According to rev-vdW-DF2, trigonal WSSe (P3m1) has a volume of 19 Å³/atom.
According to DFT-r2SCAN, orthorhombic ordered NaSi0.75Ge0.25 (Pmm2) (-1% biaxial strain in the (010) plane) has a density of states within about 0.2 eV of the Fermi level of 0.248 states/eV per atom, an energy relative to the unstrained cell of 1.274 meV/atom and a mean in-plane stress, positive in tension of -0.914 GPa.
According to SevenNet-0 (machine-learned potential), MnNi2 (P21/m) has a volume of 11 Å³/atom.
In experiments on MgMoO4 (C2/m), the formation enthalpy is -329.9 kcal/mol (298 K). At the DFT-PBEsol level, tetragonal MgMoO4 (P4/nbm) shows an energy of formation of -2.3 eV/atom.
At the MGGAC level, HfFeGe (P63/mmc) shows a net moment of 0.8 μB/atom.
According to r2SCAN+D4, C7H4Cl2O (P21) (+3% biaxial strain in the (001) plane, other dimensions held) has a mean electron mass of 4.11 m_e.
According to DFT (LDA), hexagonal FeS (P6_3/mmc) (on the lattice of VS) has a net moment of 0.9 μB/atom.
At the DFT (LDA) level, hexagonal Zr3ReAl3Si2 (P-62m) (+1% uniaxial strain along [0001]) shows a calculated band gap of 0.0 eV.
At the LMBJ level, Na3TeF (Pm-3m) (+1% biaxial strain in the (001) plane) shows a mean electron mass of 0.37 m_e.
At the GW (G0W0 from PBE) level, CsCl-type RhIn (Pm-3m) (+1% biaxial strain in the (110) plane) shows a density of states within about 0.2 eV of the Fermi level of 0.591 states/eV per atom and a mean Fermi velocity of 3.785 10⁵ m/s.
At the MACE-MPA-0 (machine-learned potential) level, Ba2PbO2S2 (P21/m) shows a shear modulus (Hill average) of 13.00 GPa, a Young's modulus (Hill average) of 34.11 GPa, a Poisson's ratio (Hill average) of 0.312, a longitudinal speed of sound in a polycrystal of 2.941 km/s, a transverse speed of sound in a polycrystal of 1.537 km/s and an elastic Debye temperature of 175.2 K.
At the DFT-r2SCAN level, orthorhombic Pd2GaPb3 (Fmm2) shows a volume of 22 Å³/atom.
According to DFT-PBEsol, rhombohedral MnTiCl6 (R-3) has a volume of 22 Å³/atom.
According to DFT-r2SCAN, rhombohedral Ca3TeO6 (R-3) has an energy of formation of -2.6 eV/atom.
At the DFT-r2SCAN level, orthorhombic Mg2La3YO8 (Amm2) shows an energy of formation of -3.5 eV/atom.
According to DFT (LDA), monoclinic C4H7N3S2 (P2_1/c) (remark: doubtful: it includes the strain energy of another functional's geometry) has an energy of formation of -0.1 eV/atom.
At the SevenNet-l3i5 (machine-learned potential) level, monoclinic CoAgCu6 (P2/m) shows an energy of formation of 0.1 eV/atom.
At the r2SCAN+D3(BJ) level, monoclinic Nb2WSe6 (C2/m) shows a volume of 22 Å³/atom.
According to DFT-r2SCAN, Co2Ni2GeSi (P4mm) (on the lattice of Pt2Ni2GeSi) has a net moment of 0.3 μB/atom.
At the DFT-PBEsol level, CuBeSe2 (I-42d) (-0.5% uniaxial strain along [110]) shows a density of states within about 0.2 eV of the Fermi level of 0.660 states/eV per atom, an energy relative to the unstrained cell of 0.124 meV/atom and a uniaxial stress, positive in tension of -0.336 GPa.
At the DFT-HSE06 level, tetragonal Ba4ZnO5 (I4) shows an energy of formation of -2.3 eV/atom.
According to DFT-HSE06, HfTi2V2N5 (R3m) (remark: doubtful: it includes the strain energy of another functional's geometry) has an energy of formation of -1.5 eV/atom.
At the PET-OMat-S (machine-learned potential) level, tetragonal MgZrAg (P4/nmm) shows a shear modulus (Hill average) of 32.59 GPa, a Young's modulus (Hill average) of 83.69 GPa, an elastic constant C11 of 106.8 GPa, an elastic constant C12 of 35.42 GPa, an elastic constant C13 of 53.25 GPa and an elastic constant C33 of 83.51 GPa.
At the r2SCAN+D3(BJ) level, monoclinic C3HClTe3 (P2_1/c) (at 6 GPa) shows a volume of 18 Å³/atom.